Simulation summary

Formula; Symmetry; System; Method; Remark; Surface energy [J/m²]
orthorhombic Cd3S2Te; Fdd2, no. 43; (010) surface plane, 12.8 Å thick film; HISS+SOC; doubtful: it includes the strain energy of another functional's geometry; 0.3